Calculated properties

Formula & Space group & System & Functional & Remark & Result \\
\hline
c-boron nitride & - & Cr$_\text{B}$ defect, +1 charge state with 2 unpaired e⁻ & HSE06 (partly with r2SCAN force constants) + T-matrix & not checked against measurements; the defect's scattering is probably a little low; a charged defect's resonance can depend on the cell's size; leaves out scattering by the defect's spin or reorientation; from a small supercell, whose images affect the defect strongly & frequency of the lowest phonon-scattering resonance, sharp or broad, determined from scattering phase shifts 7.1 THz \\
a rearranged form of fluorinated rutile TiO2(110), with terminal F and bridging F, after replacing 2.6 O per nm² by 2 F each & - & 1.15 nm² cell & rev-vdW-DF2//r2SCAN+rVV10 & a rebuilt layer, which a real surface needn't reach; sensitive to the slab's thickness & shift of the vacuum level from the unmodified surface, relative to the potential deep in the slab 0.07 eV \\
indium gallium zinc oxide (ZnInGaO$_{4}$) & R3m & B$_\text{In}$ defect, q=+3, 1 unpaired electron, B off its site, ordered cell, phonon–free-carrier scattering off, directional average & PBEsol (partly with r2SCAN force constants) + T-matrix and Boltzmann transport & the same calculation in r2SCAN missed its lab check on dopants that give free carriers; the defect's scattering is probably a little low; leaves out scattering by the defect's spin or reorientation; the real, disordered material conducts heat much less well & critical defect concentration for a 10% drop in κ$_{L}$ at 300 K 1.2e+19 per cm³; critical defect concentration for a 50% drop in κ$_{L}$ at 300 K 2e+20 per cm³ \\
Si(100)-(2×1)-H with singly H-terminated dimer atoms & - & reaction Si-H* + Mn(EtCp)2 → Si-Mn(EtCp)* + EtCpH (ligand exchange on a hydrogen-ended surface), 1.18 nm² simulation cell & HSE06-D3(BJ)//r2SCAN+rVV10 & not checked against measurements; a higher saddle may lie on the way; a spin crossing wasn't calculated; its electronic state is in doubt; the path was followed in a higher electronic state; the saddle covers only a later part of the step; the saddle covers only part of the step & reverse barrier height with respect to the products in their adsorbed state 1.44 eV \\